Calculated properties

A Ga atom (bonded to 4 O at 1.81 to 1.93 Å) in non-crystalline In-Ga oxide of metal composition In:Ga = 1:2 (pristine, quenched model 8) was studied in LAK on r²SCAN geometries (remark: such values missed their lab check; a learned potential made the glass), where its ⁷¹Ga QCC (C_Q) equals -26.8 MHz.

Within r2SCAN, a Ga atom (bonded to 4 O; to 5 O without the defect; 2.42 Å from the defect) at an O vacancy (charge +2; the missing O was bonded to 4 Ga; nearest metals Ga at 2.1 Å, Ga at 2.3 Å, Ga at 2.4 Å, Ga at 2.7 Å and Ga at 3.1 Å) in non-crystalline In-Ga oxide of metal composition In:Ga = 1:5 (remark: such values missed their lab check; a learned potential made the glass; includes a lasting rearrangement of the glass) is found to have a ⁷¹Ga QCC (C_Q) of -9.6 MHz and an EFG tensor asymmetry of 0.89.